With GGA-PBEsol, we obtain for the (100) surface plane of PtHfGe2 in Pmn21 (5.8 Å film) (remark: doubtful: it includes the strain energy of another functional's geometry) a surface energy γ of 1.62 J/m^2.